Computed values

Cs2PdF6 in Fm-3m, +2% uniaxial strain along [111], other dimensions held by DFT (r2SCAN) → mean NN distance 2.208 Å, shortest Pd–X distance (X in the first shell) 1.925 Å, largest Pd–ligand distance in the first coordination shell 1.925 Å
Al₄In₂Sb₃As₃ in Cm, No. 8 by WC (remark: doubtful) → hole effective mass mh* harmonically averaged over directions 0.339 mₑ
Pt₃TaS₆Te₂ in P6̄m2, No. 187 by PBE+D3(BJ) → average DOS within approximately ±0.4 eV of the Fermi level 0.608 states/eV per atom
CdTi2SiO6 in P-3m1 by PET-OMat-S (machine-learned potential) → bulk modulus B0 146 GPa